* LaTlO₃ in P6₃/mmc: SevenNet-0 (machine-learned potential) (remark: without LO-TO splitting) highest Γ-point phonon frequency 500 1/cm
* BN in P-6m2, +1.5% uniaxial strain along [0001]: LDA strain energy 0.044 meV/atom, σ (uniaxial, tension positive) 0.417 GPa
* Na3TeF in Pm-3m, -1.6% biaxial strain in the (001) plane: GGA-PBEsol cell volume per atom 19.9 Å³/atom
* K₂TlVSe₄ in I4̄2m: PET-OMat-S+D3(BJ) (machine-learned potential) cell volume per atom 29.3 Å³/atom
* Zn₂HgAsI₃ in Pm: PET-OMAD-S (machine-learned potential) (remark: without LO-TO splitting) highest Γ-point phonon frequency 256 1/cm
* silver zinc tin sulfide in I4̄2m, +0.5% biaxial strain in the (110) plane: HSE (remark: without LO-TO splitting) highest Γ-point phonon frequency 343 1/cm
* YAuZnIn in F-43m, on the lattice of ScAuZnIn: WC calculated energy band gap 0.00 eV
* Hf2InN in R-3m: GGA-PBEsol formation enthalpy -1.10 eV per atom
* B3 beryllium sulphide, -1% biaxial strain in the (111) plane: r²SCAN strain energy 2.276 meV/atom, direction-averaged in-plane stress σ_ip (positive for tension) -2.459 GPa
* lithium peroxide in P6̄m2, +1.5% shear strain between [0001] and [11-20]: HSE06+BSE binding energy E_bind of the lowest momentum-direct exciton 2.580 eV
* HgI₂Br in P1: r2SCAN+D3(BJ) conduction-band effective mass 0.70 m0
* PdNi₂Ga in P4/mmm, +1.6% biaxial strain in the (110) plane: MS-PBEl magnetization M 0.25 μ_B/atom
* Ca₂ZnO₃ in C2/m: rigid-ion Morse (force field) minimum optical phonon frequency ω_min at the Γ point (imaginary modes negative) 90.55 1/cm
* K₄CdP₂ in R3̄m: PET-OMAD-S (machine-learned potential) bulk modulus B 16 GPa
* SrMgS₂O₈ in R3̄: MACE-MPA-0 (machine-learned potential) (remark: without LO-TO splitting) highest Γ-point phonon frequency 1110 1/cm
* CrRh₂ in P6₃/mmc: r2SCAN+rVV10 cell volume per atom 12.9 Å³/atom
* La₂Ni₂Al in Immm: HSE density of states within about 0.2 eV of the Fermi energy 0.540 states/eV per atom
* dicobalt carbide in Pnnm, +2.4% uniaxial strain along [100]: HSE (remark: without LO-TO splitting) highest Γ-point phonon frequency 665 1/cm
* Pt₉Al₂Ga in P3̄m1: GGA-PBEsol calculated energy band gap 0.00 eV
* CsInW₂O₈ in P3̄m1: GGA-PBEsol static ε_r 6.2
* Mg₂PbSnS₄ in Pmm2: r2SCAN+rVV10 conduction-band effective mass 0.28 m0
* Ta2C in R-3m, on the lattice of Hf2C: TPSS calculated energy band gap 0.00 eV; vs lab value: unstrained Ta2C (hexagonal): band gap 0 eV (metallic, no gap)
* LaYIr₂Al in C2: PBEsol+U calculated energy band gap 0.00 eV
* ScCoPdIn in F4̄3m: MACE-MPA-0 (machine-learned potential) cell volume per atom 16.3 Å³/atom